First-principles data

Within r2SCAN + one-dimensional multiphonon theory with HSE06 coupling, a hydrogen–nitrogen defect pair (Hᵢ–Nᵢ) in 4H-silicon carbide (N↑ − N↓ equivalent to 1 μB at q = +1 and 0 μB at q = 0) (remark: such values missed their lab check badly, and real capture can be far faster) is found to have a hole capture cross-section σ_p at room temperature via direct multiphonon emission, defect charge q = 0 before capture of 2.3e-15 cm².
Within DD-r2SCAN + one-dimensional multiphonon theory with HSE06 coupling, a rhodium interstitial defect (Rhᵢ) in wurtzite gallium nitride (N↑ − N↓ equivalent to 2 μB at q = +1 and 1 μB at q = 0) (remark: one vibration describes it poorly; other routes probably dominate; such values missed their lab check badly, and real capture can be far faster) is found to have a σ_n (direct multiphonon, 300 K, q = +1) of 3.9e-15 cm².
Within HISS + one-dimensional multiphonon theory with HSE06 coupling, a boron-for-hafnium substitution (B(Hf)) in monoclinic hafnia (N↑ − N↓ equivalent to 1 μB at q = 0 and 0 μB at q = -1) (remark: it has rearranged away from the named sites; the host also self-traps holes; near or past the s-wave limit, so it only shows fast capture; such values missed their lab check badly, and real capture can be far faster) is found to have a hole capture cross-section σ_p at room temperature via direct multiphonon emission, defect charge q = -1 before capture of 2.6e-13 cm².
Se on N's site in β-Si3N4 [P63/m] (on the N site with 3 Si neighbours at a mean 1.73 Å, net spin 1 μB at charge 0 and 0 μB at charge -1) was studied in r2SCAN + one-dimensional multiphonon theory with HSE06 coupling (remark: one charge is never the lowest (negative U); from an extrapolated curve; other routes probably dominate; such values missed their lab check badly, and real capture can be far faster), where its hole capture cross-section σ_p at room temperature via direct multiphonon emission, defect charge q = -1 before capture equals 2.4e-19 cm².
Within DD-r2SCAN + one-dimensional multiphonon theory with HSE06 coupling, an arsenic-for-oxygen substitution (As(O)) in beta-gallium(III) oxide (O site with 3 Ga ligands, mean bond length 1.87 Å, net spin moment 0 μB when the charge is +1 and 1 μB when it is 0, metastable geometry at charge 0) (remark: one charge is never the lowest (negative U); from an extrapolated curve; other routes probably dominate; such values missed their lab check badly, and real capture can be far faster) is found to have a σ_n (direct multiphonon, 300 K, q = +1) of 2.1e-16 cm².
Within HSE06 + one-dimensional multiphonon theory, a palladium-for-aluminum substitution (Pd(Al)) in alpha-aluminum oxide (N↑ − N↓ equivalent to 2 μB at q = -1 and 1 μB at q = -2) (remark: from an extrapolated curve; such values missed their lab check badly, and real capture can be far faster) is found to have a σ_n (direct multiphonon, 300 K, q = -1) of 2.6e-19 cm², a σ_n (direct multiphonon, 150 K, q = -1) of 4.2e-20 cm², a σ_n (direct multiphonon, 450 K, q = -1) of 7.7e-19 cm², a direct multiphonon electron capture coefficient at room temperature for the defect in charge state -1 of 4.9e-12 cm³/s and an activation energy of the electron capture cross-section near 300 K, charge state -1 of 0.07 eV.
S on O's site in monoclinic ZrO2 [P21/c] (on the O site with 3 Zr neighbours at a mean 2.09 Å, net spin 1 μB at charge +1 and 0 μB at charge 0) was studied in HISS + one-dimensional multiphonon theory with HSE06 coupling (remark: it has rearranged away from the named sites; one charge is never the lowest (negative U); the host also self-traps holes; from an extrapolated curve; depends on where the coupling is taken; such values missed their lab check badly, and real capture can be far faster), where its hole capture cross-section σ_p at room temperature via direct multiphonon emission, defect charge q = 0 before capture equals 6.4e-18 cm².
A nickel-for-indium substitution (Ni(In)) in bixbyite indium(III) oxide [Ia3̄] (In site with O coordination number 6 and average bond distance 2.18 Å, supercell moment 1 μB for charge 0, 2 μB for charge -1) was studied in r2SCAN + one-dimensional multiphonon theory with HSE06 coupling (remark: such values missed their lab check badly, and real capture can be far faster), where its σ_n (direct multiphonon, 300 K, q = 0) equals 2.7e-17 cm².